DFT results

formula  symmetry  case  functional  remark  result
Ti  P6_3/mmc  freestanding NW (wire axis ∥ [0001], D = 0.58 nm), 7 atoms per period  PBEsol on rescaled r2SCAN geometries  partly reconstructed from the ideal cut; a lower magnetic state may have been missed  largest atomic moment, m_max 1.34 μB; lowest site magnetic moment (largest moment taken as positive) -0.42 μB; sum of local magnetic moments per 7-atom cell 1.50 μB
elementary step CH3C(CH2)N* → CH2C(CH2)N* + H* on the Al/Cu-terminated η2-CuAl(001) surface, with cell axes ordered b < c < a  -  -  r2SCAN+rVV10//rev-vdW-DF2  not checked against measurements  ΔE of reaction with adsorbates at infinite separation 0.16 eV
rhombohedral BaTiO3  R3m  Ru on Ba's site  DD-RSH-CAM  a further charge may be stable; the carriers may be the host's own; a charge may not be stable  minimum stable charge state -3 e
amorphous GeSe  -  reaction Ge-Ge + CH3OH → Ge-OCH3 + H-Ge of one molecule with one Ge-Ge bond, lowest found in a search over such bonds  r2SCAN+rVV10  barely checked against measurements; a learned potential made the glass; probably about 0.2 eV too low, to judge by coupled cluster on molecules; a higher saddle may lie on the way  ΔE‡ (relative to the separated gas molecule and glass) 1.21 eV
interstitial gallium near the interface between amorphous Al2O3 and the underlying amorphous InGaZn4O7  -  d = 1.0 Å into a-InGaZn4O7 (interface 1), coordination 5 O for charge +3 and 3 O + 1 Zn for charge +1  TASK  one site in one model; a metastable level in HSE06; includes a wider rearrangement of the stack; the defect moves or rebonds away from this site; the same calculation in HSE06 missed its lab check  trap energy E_T − E_V for the +2/+1 transition, with respect to the a-InGaZn4O7 valence band 1.38 eV
wurtzite AlN  -  Y–Zr complex (Y(Al)–Zr(Al)), charge 0, spin 1/2, about Cs symmetry, nucleus: Zr with 5 N at 2.05 to 2.72 Å, part of the defect and with the most spin  HSE  hardly checked against measurements for such a metal; much of the isotropic part may be the PAW potential's error; the isotropic part is numerically unsure by about 3 MHz; the orbital term is left out, and may be large; the isotropic part lacks core polarization  isotropic component of the ⁹¹Zr hyperfine tensor 60.5 MHz
pristine β-Ga2O3(010)  -  etch step *OH + *OH → *O + H2O(g) (H2O forming from OH and a neighbouring OH; once the site has reacted with 2 HF), simulation cell of 1.37 nm²  r2SCAN+rVV10  not checked against measurements; the initial surface may have a lower form; the product is barely a minimum; the surface is metastable, as it has a lower form  ΔE_rxn to the adsorbed (pre-desorption) products 1.74 eV
pristine tantalum (110) substrate  -  C atom (in C6H18HfN3; bonded to 3 H and N; C-N 1.47 Å; one of 5 alike) of the adsorbed product of the step Hf(NMe2)4 → Hf(NMe2)3* + NMe2*, areal coverage of 0.81 per square nanometer  r2SCAN+rVV10  the product may have lower forms  min. C-H bond distance 1.09 angstrom; length of the longest carbon–hydrogen bond 1.10 angstrom; vertical distance above the highest heavy atom of the adsorbate-free surface 3.2 angstrom
bare Cu(111)  -  C atom (bonded to 3 H and N; one of 4 alike) of intact adsorbed Mo(NtBu)2(NMe2)2, coverage 0.67 per nm²  PBEsol ΔSCF on r2SCAN+rVV10 geometries  its lab check passed, but had no case like this  C 1s core-level binding energy relative to E_F (calibrated against one experimental peak) 285.41 eV
adsorbate-free c(4×4)β GaAs(001)  -  neutral O atom on As's site, A = 1.28 nm² per surface cell  RPBE//r2SCAN+rVV10  r2SCAN+rVV10 missed its lab check; includes a rearrangement of the surface; the dopant has lost some of that site's bonds  segregation energy E(L1) − E(L8) 0.27 eV; segregation energy from the eighth atomic layer to the second atomic layer (a fourfold site next to two anions) (negative if favourable) -0.47 eV; segregation energy from the eighth atomic layer to the second atomic layer (a threefold site next to one anion) (negative if favourable) -0.96 eV; segregation energy from the eighth atomic layer to the sixth atomic layer (negative if favourable) -0.08 eV
the gas-phase ligand exchange MoBr4 + SiCl4 → MoBr3Cl + SiBrCl3  -  -  r2SCAN-D4//ωB97X-D3(BJ)  not checked against measurements; a lower saddle may exist  ΔH‡ (298 K, triplet path, vs. separated reactants) 111.7 kJ/mol
aqueous cleavage of the Si-P bond of SiH2(OH)-PH2 (a cluster model of phosphorus-doped silicon) by F⁻ with NH4⁺  -  associative route in 1 M pre-associated etchant with 3 extra explicit solvent waters  PBE0-D3(BJ)/SMD//B3LYP-D4  this method missed its lab check  effective activation Gibbs energy at 25 °C (maximum rise above the lowest preceding minimum, reactants included) 45.3 kJ/mol; log10(k_Eyring/s⁻¹) per bond at 25 °C with 1 mol/L pre-associated etchant 4.9
amorphous Ga-Zn oxide (Ga:Zn = 2:1)  -  Ga atom (bonded to 5 O; 2.75 Å from the defect) at interstitial H (charge -1; as H on metal; nearest metals Ga at 1.5 Å, Ga at 2.6 Å, Ga at 2.8 Å, Ga at 3.1 Å and Zn at 3.1 Å)  r²SCAN  not checked against measurements; a learned potential made the glass; usually not the lowest form at this charge; includes a lasting rearrangement of the glass; without the cell's charged background, about 0.2 eV higher per unit of positive charge; with the core hole its sign may differ  initial-state chemical shift of the Ga 1s binding energy from its mean in the defect-free film 0.19 eV; Ga 1s binding energy shift without final-state effects, relative to the same atom in the absence of the defect -0.28 eV
bare β-Si3N4 (0001) surface  -  C atom (in CH3; bonded to 3 H, and to Si of the surface; one of 2 alike) of reacted AlMe2(OiPr) (split into Al (on N), 2 × CH3 (on Si) and C3H7O (on Si)), areal coverage of 0.67 per square nanometer  HSE06 ΔSCF on r2SCAN+rVV10 geometries  not checked against measurements; the surface is metastable, as it has a lower form; other products may be lower  C 1s core-level shift (CLS) referenced to C coordinated by 3 H and Al in the free Al(CH3)2(OiPr) molecule -0.11 eV
Si28B6P4O75 glass (a borophosphosilicate with Si, B and P in the atomic proportions 14:3:2)  -  reaction P-O + CH3OH → P-OCH3 + H-O of one molecule with one P-O bond, at one 1.57 Å bond picked for a low product, with the attacked P bonded to 4 O, and the leaving O to 1 P and 1 Si at an angle of 151° to the bond, before the molecule comes  r2SCAN+rVV10  the glass is a bond-switching model  QTAIM charge of the attacked P center 3.77 e; QTAIM charge of the leaving O atom -1.60 e
amorphous InGaZnO4 quenched at 3 K/ps  -  In atom (bonded to 5 O at 2.06 to 2.27 Å), defect-free, melt-quenched sample 6  LAK on r2SCAN geometries  such values missed their lab check, which had only other elements; a learned potential made the glass  ¹¹⁵In quadrupole coupling C_Q (eQV_zz/h) -227 MHz
bare Al(111)  -  Co atom (in C6H5CoO; bonded to 6 C, and to 3 Al of the surface) of the adsorbed product of the step CoCp(CO)2 → Co(C5H5)(CO)* + CO*, coverage 0.91 per nm²  r2SCAN ΔSCF on r2SCAN+rVV10 geometries  its lab check passed, but had no case like this; its calibration, in a metal, may not carry over; the product may have lower forms; less sure for a transition metal in a compound  Co 2p3/2 core-level binding energy relative to E_F (calibrated against one experimental peak) 779.18 eV
Fe adatom on bare GaAs(110)  -  adsorbed without reacting with the surface  GGA-PBEsol  the same calculation in r2SCAN+rVV10 missed its lab check  energy gain on adsorption of an isolated atom, E(slab) + E(free atom) − E(adatom/slab) 3.51 eV
NbBr5 + SiHCl3 → Nb(SiCl3)Br4 + HBr silylation transition state in the gas phase  -  singlet reaction channel  ωB97X-D3(BJ)  -  breaking Nb–Br bond length 2.98 angstrom; Nb–Br Mayer BO (bond being broken) 0.50; breaking H–Si bond length 1.87 angstrom; H–Si Mayer BO (bond being broken) 0.18; Nb-Si distance (forming bond) 2.72 angstrom; Mayer bond order of the forming Nb-Si bond 0.72
CN4Si2  Aea2  interstitial Ar atom (Ar(i))  r2SCAN with HSE06 band edges  the carriers may be the host's own; a lower state may be missing  most positive stable charge state 0.00 e
MoSi2  I4/mmm  interstitial B, most stable site, B next to 4 Si and 4 Mo, B taken from α-rhombohedral B  RPBE on rescaled r2SCAN geometries  not checked against measurements  energy of solution ΔE_sol (ZPE not included) 2.05 eV
CH2CCHC adsorbed on Al/Ru-terminated RuAl(110)  -  -  rev-vdW-DF2  -  d(C_ads–Ru_surf), shortest 2.02 angstrom; d(C_ads–Al_surf), shortest 2.09 angstrom; largest C-C bond length inside the adsorbate 1.43 angstrom; longest carbon-hydrogen bond length in the adsorbate 1.10 angstrom
HfO4Si  I4_1/amd  Y–H complex (Y(Hf)–H(i)), charge +1, spin 1/2, about C1 symmetry, nucleus: H with 1 O at 0.99 Å and 1 Y at 2.62 Å, part of the defect, 2.61 Å from the atom with the most spin  HSE  -  ¹H isotropic hyperfine coupling constant 0.06 MHz; ¹H anisotropic hyperfine constant b (A∥ = a + 2b) 2.81 MHz; net spin within the atom's Voronoi cell 0.001 electrons
Al2MgO4  Fd-3m  cleavage along the (100) plane, spinel, separation between atomic planes spaced 0.90 Å, one face terminated by O, the other by Mg  r²SCAN  may depend on the slab's thickness  largest magnetic moment on any atom after complete rigid separation 0.24 μB
clean InP (110)  -  neutral Ga atom on In's site, A = 1.47 nm² per surface cell  rev-vdW-DF2//r2SCAN+rVV10  r2SCAN+rVV10 missed its lab check  ΔE_seg from layer 6 to the surface layer, negative when the atom prefers the surface layer 0.06 eV; segregation energy from the 6th to the 2nd atomic layer, negative if favorable 0.00 eV; ΔE_seg from layer 6 to layer 3, negative when the atom prefers layer 3 -0.01 eV; E_seg(6→4), negative = favourable -0.01 eV
gas-phase dissociative ionization e⁻ + NbF4(NEtMe) → NbF4⁺ + NEtMe + 2 e⁻  -  -  B2GP-PLYP-D3(BJ)//ωB97X-D3(BJ)  not checked against measurements  E_th (thermochemical, 0 K) 11.40 eV
reactant complex of the gas-phase ligand exchange MoO2(acac)2 + AlCl3 → MoO2(acac)Cl + Al(acac)Cl2  -  singlet; acac: acetylacetonate  ωB97X-V  -  r_Al–O (bond formed during the reaction) 3.37 angstrom; Al-O Mayer bond order (bond formed by the reaction) 0.00
bare AlAs(110)  -  reaction H2Se(g) → SeH* + H* (dissociative adsorption; SeH goes to the Al atom and H to the As atom) at two bonded surface atoms (bare Al and bare As), in-plane supercell area of 1.36 nm²  transition-state theory on RPBE//r2SCAN+rVV10  r2SCAN+rVV10 missed its lab check on barriers  log10 of the gas-surface reaction rate per available site (s⁻¹) at a reactant partial pressure of 1 Torr and 400 °C 0.6; log10 of the gas-surface reaction rate per available site (s⁻¹) at a reactant partial pressure of 1 Torr and 550 °C 1.0; log10 of the gas-surface reaction rate per available site (s⁻¹) at a reactant partial pressure of 1 Torr and 700 °C 1.3; log10(k/s⁻¹) from the adsorbed state at 400 °C 8.4; log10(k/s⁻¹) from the adsorbed state at 550 °C 9.3; log10(k/s⁻¹) from the adsorbed state at 700 °C 9.9
dissociation of adsorbed OH into adsorbed H and O on the Si-terminated (112) surface of tetragonal WSi2 precovered with 14.5 O per nm²  -  in-plane cell area 1.24 nm²  harmonic transition-state theory on optB88-vdW//rev-vdW-DF2  the same calculation in rev-vdW-DF2 missed its lab check on clean surfaces' barriers; the surface itself rearranges; the layer rearranges into a higher form than its reference, and a lower one may exist; the layer has a lower arrangement that the search missed; the layer rearranges into a lower form than its reference; may include a further rebuilding of the surface  decadic logarithm of the forward rate coefficient in s⁻¹ at 200 °C -8.2; decadic logarithm of the forward rate coefficient in s⁻¹ at 300 °C -4.6; decadic logarithm of the forward rate coefficient in s⁻¹ at 400 °C -2.1
zincblende GaP  -  interstitial As atom (As(i))  HSE  a lower state may be missing; the guest may have taken a host atom's site; this method missed its lab check on levels  relaxation energy for hole capture in charge state -1 0.27 eV; mean energy of the phonons coupled to hole capture by a centre of charge -1 29 meV; classical barrier for nonradiative hole capture in charge state -1 1.13 eV
rutile O2Ti  -  Ni substitutional on Ti (Ni(Ti)), total magnetic moment 0 μB for q = 0 and 1 μB for q = -1  DD-r2SCAN  the same atoms are lower as another defect; the spin is unsure; a lower electronic state was found; depends on the cell's size; such values missed their lab check  E_rel (q = 0, from the q = -1 geometry) 0.99 eV; S (q = 0, from the q = -1 geometry) 27; effective phonon energy ħΩ in charge state 0, along the 0/-1 configuration coordinate 30 meV; E_rel (q = -1, from the q = 0 geometry) 1.04 eV; S (q = -1, from the q = 0 geometry) 27; effective phonon energy ħΩ in charge state -1, along the 0/-1 configuration coordinate 32 meV
amorphous indium-zinc oxide (1:3 In:Zn)  -  O atom (bonded to 2 In and 2 Zn; 3.88 Å from the defect) at interstitial H (charge +1; as a hydroxyl; nearest metals Zn at 2.2 Å, Zn at 2.3 Å, Zn at 2.5 Å, Zn at 2.7 Å and Zn at 2.7 Å)  r²SCAN  such values missed their lab check; a learned potential made the glass  ¹⁷O quadrupolar coupling constant C_Q -3.18 MHz; EFG asymmetry parameter η 0.56